When the gas-phase dissociative ionization e⁻ + SePhCl → SePh + Cl⁺ + 2 e⁻ is calculated with CCSD(T)//ωB97X-D3(BJ) (remark: not checked against measurements), the thermochemical reaction threshold ΔE(0 K) is 15.38 eV.
When vanadium (V, which isn't a vacancy) on Si's site next to a vacancy of Si in 4H-SiC (P63mc) (on the hexagonal site of Si and the quasi-cubic site of Si, net spin 2 μB at charge -1 and 1 μB at charge -2) is calculated with HSE06 + one-dimensional multiphonon theory (remark: the spin is unsure; from an extrapolated curve; such values missed their lab check badly, and real capture can be far faster), the electron capture cross section by direct multiphonon emission at room temperature for the defect in charge state -1 is 4.7e-19 cm², the electron capture cross section by direct multiphonon emission at 150 K for the defect in charge state -1 is 9e-20 cm², the electron capture cross section by direct multiphonon emission at 450 K for the defect in charge state -1 is 1.3e-18 cm², the direct multiphonon electron capture coefficient at room temperature for the defect in charge state -1 is 9.3e-12 cm³/s and the thermal activation energy of σ_n near 300 K, electron capture at q = -1 is 0.06 eV.
We ran G0W0@ωB97X-D3(BJ)//ωB97X-D3(BJ) on gaseous HfCl3(OCH2CF3) (name: trichloro(2,2,2-trifluoroethoxo)hafnium) (remark: not checked against measurements) and found that its vertical ionization energy from occupied level 1 (counted from the HOMO, degenerate levels as one) is 11.9 eV, its vertical ionization energy from occupied level 2 (counted from the HOMO, degenerate levels as one) is 11.9 eV, its vertical ionization energy from occupied level 3 (counted from the HOMO, degenerate levels as one) is 12.5 eV, its vertical ionization energy from occupied level 4 (counted from the HOMO, degenerate levels as one) is 12.6 eV, its vertical ionization energy from occupied level 5 (counted from the HOMO, degenerate levels as one) is 13.0 eV and its vertical ionization energy from occupied level 6 (counted from the HOMO, degenerate levels as one) is 13.0 eV.
We ran r2SCAN-D4/SMD//B3LYP-D4 with 12 explicit outer waters on the displacement of 5 H2O from [Cu(H2O)6]²⁺(aq) by C6H18N4(aq) to form [Cu(C6H18N4)(H2O)]²⁺(aq) (ligand, in any protonation state: triethylenetetramine) (remark: the same calculation in ωB97M-V/SMD missed its lab check; the method's mean absolute error on like measurements is 2.9 log units) and found that its log10 of the association constant at 25 °C is 27.3.
We ran ωB97M-V//ωB97X-D3(BJ) on the pre-reaction complex of the gas-phase protolysis W(OH)3Br2 + H2O → W(OH)4Br + HBr (multiplicity: doublet) (remark: not checked against measurements; strong spin-orbit coupling is left out) and found that its enthalpy minus the summed enthalpies of the isolated reactants, all at 298 K is -65.4 kJ/mol.
When a substrate-free layer, 1.27 nm thick, parallel to the (110) plane of Al3Zr (No. 139) (D0_23, 9 layers, both faces aluminum-terminated) is calculated with RPBE on rescaled r2SCAN geometries (remark: not checked against measurements), the energy ΔE above the bulk crystal at T = 0 K with Al metal as the reservoir for atoms in excess of stoichiometry is 0.187 eV per atom and the excess energy per unit nominal surface area at 0 K with metallic aluminum as the reference for surplus atoms is 1.08 J/m2.
We ran DD-PBE0 on HSE06 geometries on a vanadium substitutional on Si in zinc-blende SiGe (an ordered alloy, charge -1, spin 1, about Td symmetry, nucleus: Ge with 4 Si at 2.39 to 2.40 Å, 6.06 Å from the atom with the most spin, mean of 12 alike) (remark: the isotropic part lacks core polarization) and found that its ⁷³Ge Fermi contact hyperfine interaction is 0.83 MHz and its ⁷³Ge anisotropic hf coupling A_aniso (A∥ = A_iso + 2A_aniso) is 0.10 MHz.
We ran r2SCAN meta-GGA on Sn_Zn–Cu_Zn in wurtzite ZnO (most stable configuration of each charge state) (remark: not checked against measurements) and found that its Ω_rel for q = +2 with E_F at the valence-band maximum is 12.6 Å³, its relaxation volume in charge state +2 with the Fermi level at the conduction band minimum is 15.9 Å³, its slope of defect formation energy vs. (001) biaxial tensile strain, charge state +2, Fermi level at VBM is -141 meV/%, its strain derivative of the defect formation energy for uniaxial stress along [100] (tensile strain positive), charge state +2, E_F at the VBM, minimum over defect orientations is -45 meV/% and its formation energy change per unit tensile strain under [100] uniaxial stress, highest value over orientations, q = +2, E_F at the valence band maximum is -23 meV/%.
When solid C12H27S3Sb (SMILES CC(C)(C)[S][Sb]([S]C(C)(C)C)[S]C(C)(C)C) (molecular crystal, space group P63, 2 formula units per primitive cell, an ordered model of a disordered crystal) is calculated with rev-vdW-DF2 (remark: this method missed its lab check on differences between like compounds; probably too high, as the crystal has no thermal expansion or disorder), the ΔS_subl (T = 298 K, P = 1 bar) is 245 J/(mol K).
When gaseous NiH2 (name: nickel dihydride) is calculated with binary-encounter-Bethe (BEB) theory on G0W0 levels//ωB97X-D3(BJ) (remark: not checked against measurements; a ground state's spin is unsure), the electron-impact TICS at 70 eV is 4.32 Å², the electron-impact TICS at 100 eV is 4.45 Å², the electron-impact TICS at 200 eV is 4.06 Å², the electron-impact TICS at 500 eV is 2.80 Å² and the electron-impact TICS at 1000 eV is 1.84 Å².
We ran r2SCAN+rVV10 on the etch step Cl2(g) → Cl (on the site's neighbour Si) + Cl (on the site's own Si), with the surface's Si-Si parted (the first reaction of Cl2 near the Si-Si back bond of (*O)(*Si)(*SiCl)SiCl; O inserted in one of its back bonds) on silicon (100) surface in the 2×1 reconstruction with one chlorine atom at each end of every dimer (in-plane cell area of 1.18 nm²) (remark: this method missed its lab check on barriers; another bond may react more easily) and found that its activation energy E_a with respect to the adsorbed reactant state is 0.58 eV, its barrier height relative to the separated reactants is 0.37 eV, its reverse barrier is 2.74 eV and its overall energy barrier (largest rise from any state to a later one) is 0.58 eV.
When Si3H8* → SiH3SiH2SiH2* + H* on Mo3Si(110), Si-terminated, 3.0 CO nm⁻² precoverage (A = 1.35 nm²) is calculated with optB88-vdW//rev-vdW-DF2 (remark: the same calculation in rev-vdW-DF2 missed its lab check on clean surfaces' barriers; it may split as it lands), the activation energy (E_a) relative to the adsorbed reactant state is 0.21 eV.